First-principles data

r2SCAN+rVV10 run on adsorbate-free Si(100) with tilted dimers in a p(2×2) arrangement, band of the rock of CH3 bonded to Si (the highest in wavenumber of 3 such; 3 modes per cell) at the reacting site after the step SiMe3Cl → SiMe3* + Cl*, 1.2 nm² per periodic cell (remark: the product may have lower forms) finished: intensity-weighted band center in the harmonic approximation = 846 1/cm, harmonic freq. (deuterated, H → D) = 707 1/cm